DFT results

tetragonal Pt2TiO4 in No. 141 / r2SCAN+U / density 8.22 g/cm³ / energy above competing phases 269 meV/atom